Simulation summary

formula, space group, case, expt., functional, remark, result
Be2 Br11 Tl3, P321, -, -, r²SCAN+rVV10, -, mean atomic volume 28.8 Å³/atom
Cl3 Cr1 S1 V1, C2/c, -, -, r²SCAN+U+rVV10, -, mass density 3.44 g/cm^3
Co1 Fe2 Se4, I-42m, -, -, r²SCAN+rVV10, -, E_f -0.28 eV/atom
NaMn3O4, C2/m, -, -, r2SCAN, -, mean atomic volume 10.8 Å³/atom
B1 Be3 N3, P63/mmc, -, -, HSE06, -, computed energy gap 3.94 eV
Ag1 Hg1 I1 S1, P212121, -, -, HSE06, -, computed direct band gap 2.28 eV
Fe5 O9 Tl3, C2, -, -, r2SCAN, -, largest atom-resolved magnetic moment 3.75 μB; J_s 0.00 T; energy of the lowest non-ferromagnetic order relative to the ferromagnetic state -296 meV per magnetic atom
Cl4 Re1, P2/c, -, -, r²SCAN+rVV10, -, largest atom-resolved magnetic moment 1.63 μB; J_s 0.00 T; energy of the lowest non-ferromagnetic order relative to the ferromagnetic state -15.3 meV per magnetic atom
Au3 Bi2 Na1 Rb2, P2/m, -, -, r²SCAN+rVV10, -, modulus of rigidity 10.2 GPa; elastic modulus 26.7 GPa
Au2 Ga1 K1 Zn2, Cmmm, -, -, r2SCAN, -, mass density 8.66 g/cm^3; cohesive energy 2.46 eV/atom; N(E_F) 0.39 per eV per atom
KCaCo4As4, P4/mmm, -, -, r2SCAN, -, computed energy gap 0.00 eV
Cu4 Na1 Sb2, R-3m, -, -, r²SCAN+rVV10, -, computed energy gap 0.00 eV
monoclinic Dy2O3, -, "gap: HSE06, wavelength: 589, thickness: 500", -, PBE, 4f levels left out, computed Kane energy at the minimum direct band gap 0.02 eV
BaCu2As2, I4/mmm, -, -, HSEsol, -, mass density 7.09 g/cm^3; energy relative to competing phases 1 meV/atom
As2 Rb2 Zr1, Ibam, -, -, HSE06, -, computed direct band gap 1.21 eV; mass density 3.66 g/cm^3; energy relative to competing phases -40 meV/atom
montebrasite (LiAl(PO4)(OH)), -, -, "density 3 g/cm³ (montebrasite, calculated from X-ray cell)", r2SCAN, -, mass density 3.02 g/cm^3; energy relative to competing phases -22 meV/atom; cohesive energy 5.34 eV/atom